Within r²SCAN+rVV10, a surface Zr atom (bonded to 6 O, and to Cl of the adsorbate; 1.3 Å below the adsorbate-free surface's top heavy atom; one of 2 alike) beside reacted SiH3Cl (split into SiH3 (on O) and Cl (on Zr)) on bare m-ZrO2(-111) surface (adsorbed at a surface density of 0.75 × 10¹⁴ per cm²) (remark: other products may be lower) is found to have a minimum Zr–O bond length of 2.06 Å, a longest Zr-O bond distance of 2.22 Å and a Zr–Cl bond length to the adsorbate of 2.59 Å.